| Formula | Case | Functional | Remark | P 2p initial-state CLS vs. defect-free bulk [eV] |
|---|---|---|---|---|
| GaP (gallium phosphide) | nearest-neighbor Mg_Ga–V_Ga pair, charge -2, atom: P with 2 Ga at 2.40 to 2.41 Å, 1 P at 2.42 Å and 1 Mg at 2.69 Å, 1.8 Å from the defect | r2SCAN ΔSCF | such values missed their lab check, which had only other elements; one k-point can split like atoms by about 0.3 eV | -0.11 |